crystal & space group & theory & mean electron mass [m_e] \\
\hline
Mg3 Se1 Te3 Zn1 & Pm & r²SCAN & 0.18 \\
Cl4 K3 Na1 & Cmmm & GGA-PBEsol & 0.43 \\